DFT results

willemite-type zinc germanate, under uniaxial strain of -3% in the [0001] direction | rigid-ion Morse (force field) | min. optical phonon freq. at Γ (imag. as negative) 74.34 cm^-1
tetragonal ordered CsSrAs0.5Sb0.5 (space group P4mm) | r²SCAN | min. optical phonon freq. at Γ (imag. as negative) 28.50 cm^-1
tetragonal FeRh2Zn (space group P4/mmm) | PET-OMat-S (machine-learned potential) | min. optical phonon freq. at Γ (imag. as negative) 133.4 cm^-1
rhombohedral PtZr3S6Se2 (space group R-3m) | MACE-MPA-0+D3(BJ) (machine-learned potential) | min. optical phonon freq. at Γ (imag. as negative) -59.15 cm^-1
PbGeAs2 (space group I-42d) | PBEsol | min. optical phonon freq. at Γ (imag. as negative) 30.14 cm^-1
tetragonal NaMgSb (space group P4/nmm), under uniaxial strain of -2% in the [110] direction | PBEsol | min. optical phonon freq. at Γ (imag. as negative) 73.13 cm^-1
cubic Y3GaO (space group Pm-3m) | MACE-MPA-0 (machine-learned potential) | min. optical phonon freq. at Γ (imag. as negative) 120.3 cm^-1
tetragonal Pt5NiAg4 (space group P4/mmm) | MACE-MPA-0 (machine-learned potential) | min. optical phonon freq. at Γ (imag. as negative) 28.73 cm^-1
hcp Cu (space group P63/mmc), +1.5% biaxial strain in the (0001) plane | ADP (force field) | min. optical phonon freq. at Γ (imag. as negative) 117.2 cm^-1
orthorhombic Co2PtPd (space group Pmmm) | PBEsol | min. optical phonon freq. at Γ (imag. as negative) 95.93 cm^-1
C2H5Cl (space group P21/c), at 3 GPa | rVV10 | min. optical phonon freq. at Γ (imag. as negative) 53.59 cm^-1
orthorhombic HfIrAg (space group Cmcm) | SevenNet-0 (machine-learned potential) (remark: doubtful: it relaxed to a cell whose proportions differ from the given one's by over 8%) | min. optical phonon freq. at Γ (imag. as negative) 20.77 cm^-1
tetragonal Li8Pb (space group I4/mmm) | r²SCAN | min. optical phonon freq. at Γ (imag. as negative) 109.5 cm^-1
monoclinic CH3Cl (space group P2_1/c), at 2 gigapascals | rVV10 | min. optical phonon freq. at Γ (imag. as negative) 57.46 cm^-1
tetragonal Co3CuNi4 (space group P4/mmm) | SevenNet-0 (machine-learned potential) | min. optical phonon freq. at Γ (imag. as negative) 66.12 cm^-1
orthorhombic Au3Ga (space group Immm) | MACE-MPA-0 (machine-learned potential) (remark: doubtful: it relaxed to a cell whose proportions differ from the given one's by over 8%) | min. optical phonon freq. at Γ (imag. as negative) 40.35 cm^-1